Task: estimate the r2SCAN result for the (001) surface of LiTa3O8 in P21/c (ending in O over O, from the bulk band edges).
Answer: electron affinity 5.24 eV